First-principles data

C20H24N2O6S2 (P-1) was studied in r2SCAN+rVV10, where its S quadrupolar coupling constant CQ (absolute value) equals 10.0 MHz and its highest pure quadrupole resonance frequency of sulfur equals 5.09 MHz. Within r²SCAN, η-Cu₂In (P6₃/mmc) is found to have a number of electrons in occupied 3d states per Cu atom of 9.8, a centre of gravity of the occupied Cu 3d states with respect to the Fermi energy of -3.51 eV, a number of electrons in occupied 5s states per In atom of 1.3, a centre of gravity of the occupied In 5s states with respect to the Fermi energy of -6.53 eV, a number of electrons in occupied 5p states per In atom of 2.7 and a centre of gravity of the occupied In 5p states with respect to the Fermi energy of -3.85 eV. hexagonal AgCd₃Hf₃F₂₀ (P6₃/m) was studied in r²SCAN, where its energy above the convex hull equals 4 meV per atom, its cohesive energy (E_coh) equals 4.82 eV/atom and its crystal density equals 5.61 g/cm^3. Within r²SCAN, trigonal Fr₃Ag₂F₉ (P3̄m1) is found to have a mean net atomic charge of Fr from Bader analysis of 0.95 e, a mean net atomic charge of Ag from Bader analysis of 1.51 e and a mean net atomic charge of F from Bader analysis of -0.65 e. Within HSE06, orthorhombic CaAl₂Se₂S₂ (Cccm) is found to have a theoretical lowest direct bandgap of 4.44 eV and a theoretical band gap including spin-orbit coupling of 4.30 eV. Within r²SCAN, cubic BaPt₂ (Fd3̄m) is found to have an unscreened plasma frequency of 3.40 eV, a vF,rms of 4.65 ×10⁵ m/s and a product of resistivity and mean free path of 20.5 ×10⁻¹⁶ Ω m². Within r²SCAN, tetragonal ordered NiIn₀.₅Al₀.₅ (P4/mmm) is found to have a mean net atomic charge of Ni from Bader analysis of -1.09 e, a mean net atomic charge of In from Bader analysis of 0.32 e and a mean net atomic charge of Al from Bader analysis of 1.86 e. Within r2SCAN+rVV10, telluronevskite (Bi₃TeSe₂) is found to have an imaginary part of the interband dielectric function at 3 eV of 26 and an imaginary part of the interband dielectric function at 5 eV of 3.3.